{"formula": "Ga2Al16Rh15Ir3", "sg": "No. 12", "case": "close pair", "xc": "SG4", "remark": "doubtful: it includes the strain energy of another functional's geometry", "defect–defect interaction energy (negative if attractive) [eV]": 0.002}
{"formula": "In3Pd4", "sg": "No. 148", "case": "Pb_In center, 1 in 12", "xc": "DFT-LDA", "remark": "doubtful: it includes the strain energy of another functional's geometry", "substitution energy [eV]": 0.90}
{"formula": "(110) Al2Fe3B2 surface", "sg": "No. 65", "case": "14.2 Å film", "xc": "DFT (PBEsol)", "surface energy γ [J/m²]": 3.20}
{"formula": "Al4Cu4WTa3", "sg": "No. 8", "xc": "r2SCAN-L", "remark": "doubtful: it includes the strain energy of another functional's geometry", "ΔE_f [eV/atom]": -0.25}
{"formula": "Bi2Te3-type In2Te3", "sg": "R-3m", "case": "sheet, 1 layer", "xc": "optB88-vdW", "DOS within ~0.2 eV of E_F [states/eV per atom]": 0.497}
{"formula": "In3Pd2Ca3Ge", "sg": "No. 157", "case": "neutral In_Ca center, 27-atom cell", "xc": "DFT (PBEsol)", "DOS within ~0.4 eV of E_F [states/eV per atom]": 0.392}
{"formula": "ZrSrO3", "sg": "No. 12", "case": "neutral Zr_i center, 40-atom cell", "xc": "AM05", "remark": "doubtful: the moment doesn't fit the electron count, so bands are partly filled on this k-mesh", "net spin magnetic moment per cell [μB]": 0.728, "largest local magnetic moment (spin contribution) [μB]": 0.280}
{"formula": "Ca2LaCu4Ga2", "sg": "C2/m", "xc": "HSE06 hybrid DFT", "computed band gap E_g [eV]": 0.00}
{"formula": "Fe2Co3", "case": "(0001) film, about 8 Å thick ({111} on the underlying cubic axes), with Mn for the outermost Co", "xc": "optB88-vdW", "magnetization M [μB per atom]": 2.47}
{"formula": "Ba4Se3Te", "sg": "I4/mmm", "xc": "HSE06 hybrid DFT", "a [Å]": 6.749, "unit-cell edge length c [Å]": 13.45, "mass per unit volume [g/cm³]": 4.953, "average nearest-neighbor distance [Å]": 3.322, "mean interatomic distance between barium and its 6 nearest neighbouring atoms [Å]": 3.371}
{"formula": "tetragonal ZrO2", "case": "Ba_Zr center, 1 in 16", "xc": "HSE06 hybrid DFT", "mean dopant-site bond length (CN = 4) [Å]": 2.569, "ΔV_atom/V_atom [%]": 3.651}
{"formula": "SnZrHf2Se8", "sg": "No. 156", "case": "S_Se center (site 2 of 8), 1 in 24", "xc": "HSE06+D3(BJ)", "remark": "doubtful: it includes the strain energy of another functional's geometry", "substitution energy [eV]": -0.43}